DFT results

| Formula | Space group | Case | Theory | Result |
|---|---|---|---|---|
| TlInBi2 | P4/mmm | - | PBEsol | volume 29.1 Å³ per atom |
| LiPdGa2 | Fm-3m | +2.4% biaxial strain in the (001) plane, other dimensions held | PET-MAD-S 1.6 (machine-learned potential) | strain energy per atom 8.356 meV/atom; ⟨σ∥⟩ (tension positive) 3.766 GPa |